Simulation summary

Calculations on CH3O on Ru(10-15) with rev-vdW-DF2 yield a shortest bond from adsorbate O to surface Ru of 2.07 Å, a C-H bond length within the adsorbate of 1.10 Å and a C-O bond length within the adsorbate of 1.43 Å.